Computed values

YCuP in P-6m2, No. 187
functional: WC
remark: doubtful: it includes the strain energy of another functional's geometry
formation energy: -1.1 eV per atom

Au4In3Sn3 in P3m1, No. 156
functional: rev-vdW-DF2
remark: doubtful: it includes the strain energy of another functional's geometry
formation energy: -0.2 eV per atom

BaCoAuP in P4/nmm, No. 129
functional: r2SCAN meta-GGA
remark: doubtful: it includes the strain energy of another functional's geometry
formation energy: -0.8 eV per atom

InGa2TeSSe in Cm, No. 8
functional: PET-OMat-S+D3(BJ) (machine-learned potential)
formation energy: -0.5 eV per atom

Ba2Ag2S2Se in C2/m, No. 12
functional: r2SCAN+D4
formation energy: -1.4 eV per atom

W3Ni2N in P4132, No. 213
functional: DFT (PBEsol)
formation energy: -0.3 eV per atom

Au2Cu3InSn6 in P-3m1, No. 164
functional: DFT (PBEsol)
formation energy: -0.1 eV per atom

Zr3TiMo2N6 in C2/m, No. 12
functional: MACE-MPA-0 (machine-learned potential)
formation energy: -1.0 eV per atom

ordered Hf0.25Zr0.75Si2 in Cm, No. 8
functional: WC
remark: doubtful: it includes the strain energy of another functional's geometry
formation energy: -0.7 eV per atom

ordered MoAs0.5P0.5 in Pmc21, No. 26
functional: MACE-MPA-0 (machine-learned potential)
formation energy: -0.4 eV per atom

Pt12GaPbAl2 in I4/mmm, No. 139
functional: DFT (PBEsol)
formation energy: -0.5 eV per atom

Ca4Mg2CoRh3 in C2
functional: DFT (PBEsol)
formation energy: -0.2 eV per atom

Cd2ZnSeTe2 in I-4m2
functional: HSE06 hybrid DFT
formation energy: -0.6 eV per atom

Mo6MnFeAl4C4 in Cm
functional: PET-OMat-S (machine-learned potential)
formation energy: -0.2 eV per atom

Ga4AlN2AsP2 in Pm, No. 6
functional: SevenNet-l3i5 (machine-learned potential)
formation energy: -0.2 eV per atom

ordered AuBr0.5I0.5 in P42cm, No. 101, free-standing 2D crystal, 1 layer
functional: rVV10
formation energy: -0.2 eV per atom

NiPt3Ag2Cu2Al8 in Fmm2, No. 42
functional: r2SCAN meta-GGA
formation energy: -0.4 eV per atom

Cs2UI2Br4 in I4/mmm
functional: DFT (PBEsol)
formation energy: -1.6 eV per atom

TaW2S4Se2 in Cm
functional: SCAN+rVV10
remark: doubtful: it includes the strain energy of another functional's geometry
formation energy: -0.9 eV per atom

LaIr4B4 in P42/n, No. 86
functional: rev-vdW-DF2
remark: doubtful: it includes the strain energy of another functional's geometry
formation energy: -0.5 eV per atom

PdAuSn8 in P2/c, No. 13
functional: DFT-LDA
remark: doubtful: it includes the strain energy of another functional's geometry
formation energy: -0.2 eV per atom

Ra2TeF2 in I4/mmm, No. 139
functional: DFT (PBEsol)
formation energy: -2.9 eV per atom

CsNa4LiBi2 in P3m1, No. 156
functional: HSE06 hybrid DFT
formation energy: -0.4 eV per atom

LaSeCl in Pnma, No. 62
functional: r2SCAN meta-GGA
formation energy: -2.6 eV per atom